tetragonal ordered SnS0.4Se0.6 (I4/mmm, no. 139)
functional: r²SCAN
heat of formation: -0.40 eV/atom

wurtzite cadmium(II) selenide
functional: TPSS
directionally averaged hole effective mass (harmonic mean): 0.206 m0
experimental value: hole mass 0.6 m_e

Hf4InGa (C2/m)
functional: TM
remark: doubtful: the average over energy may be far from the value at the Fermi level itself, and can even change the other way
density of states within about 0.2 eV of the Fermi energy: 0.633 states/eV per atom

W4Pd (Fmmm)
functional: DFT-LDA
remark: doubtful: it includes the strain energy of another functional's geometry
heat of formation: 0.06 eV/atom